Simulation summary

crystal	symmetry	theory	remark	net magnetic moment [μB per atom]	experiment
europium(II) phosphate (Eu3(PO4)2)	R-3m	DFT (PBE)	-	1.6	-
Ba3Ca3GaBi2F	Amm2	r2SCAN+rVV10	-	0.0	-
Lu4MnS7	Cm	r2SCAN meta-GGA	-	0.0	-
KNaIn2Te4	I422	r2SCAN meta-GGA	-	0.0	-
LaAuSn	Pnma	r2SCAN meta-GGA	-	0.0	-
CsBaAs	P4/nmm	r2SCAN meta-GGA	-	0.0	-
Cs3ZnBr5	I4/mcm	DFT (PBE)	-	0.0	-
LiMnVO4	Cmcm	r2SCAN meta-GGA	-	0.0	-
SrLaNiO4	I4mm	r2SCAN meta-GGA	the magnetic order is undecided	0.0	-
Mn ferrite (MnFe2O4)	I-42d	r2SCAN+U	-	0.0	MnFe2O4 (spinel, Fd-3m): saturation moment per atom = 0.641 μB (polycrystal, 4.2 K, quenched from 1150 C)
Ho3RhAu2Cd3	P-62m	r2SCAN meta-GGA	4f moments left out	0.0	-
cesium tetraperoxotantalate (Cs3Ta(O2)4)	I-42m	r2SCAN meta-GGA	-	0.0	-
Zr5ZnGe3	P63/mcm	r2SCAN meta-GGA	-	0.0	-
LuHgAsTe	P3m1	r2SCAN+rVV10	-	0.0	-
CsAgCd3Te4	C222	r2SCAN+rVV10	-	0.0	-
Nd2N3	I-43d	r2SCAN+rVV10	4f moments left out	0.0	-
Sr2TeOF6	Cc	r2SCAN meta-GGA	-	0.0	-
CsAu3P6	P2/m	r2SCAN meta-GGA	-	0.0	-
HfCuGe2	P4/nmm	r2SCAN meta-GGA	-	0.0	-
Ho3Al11	Immm	DFT (PBE)	4f moments left out	0.0	-
Eu2AtF3	P-3m1	r2SCAN+rVV10	-	2.3	-
HfSe2S3	Cmcm	r2SCAN+rVV10	-	0.0	-
Na5Pu3O12	R-3	r2SCAN meta-GGA	-	0.2	-
K2NaN	Fm-3m	r2SCAN meta-GGA	-	0.0	-
Cs2ZnCl2F2	I4/mmm	r2SCAN+rVV10	-	0.0	-
MgMnFe4O8	C2/m	r2SCAN+U	-	0.4	-
ordered MnSe0.5S0.5	I-42d	HSE06 hybrid DFT	-	0.0	-
Li5Lu2B2	P-6m2	DFT (PBE)	-	0.0	-
Li2HgSe2	P3m1	r2SCAN+rVV10	-	0.0	-
RbTlSe2	I-42d	r2SCAN+rVV10	-	0.0	-
Cs2MnO3	Cmcm	r2SCAN+U	the magnetic order is undecided	0.5	-
Mg4Os2Be	I4/mmm	r2SCAN+rVV10	the magnetic order is undecided	0.1	-